Computed values

| formula | functional | electron barrier from the first layer into the second [eV] | hole barrier from the first layer into the second [eV] | theoretical first layer's gap [eV] | theoretical second layer's gap [eV] |
|---|---|---|---|---|---|
| interface of Si₀.₆₅₆₂₅Ge₀.₃₄₃₇₅ with Si₀.₃₇₅Ge₀.₆₂₅, pseudomorphic on Si(001) | HSE06+SOC | 0.112 | -0.295 | 0.875 | 0.693 |